Computed values

Q: What does HSE06 give for a regular Ga-O bond near the interface of amorphous HfO2 on amorphous InGaZnO4 (1.4 Å into the amorphous InGaZnO4 from interface 2, total charge 0, reaction: among the atoms of Ga-O + H2, a step that breaks Ga-O and H-H and forms Ga-O, In-H, Zn-O and O-H) (remark: one path at one site in one model; a more direct path may be much lower; not checked against measurements)?
A: The forward reaction barrier is 0.90 eV and the back-reaction barrier, Eb,rev is 1.08 eV.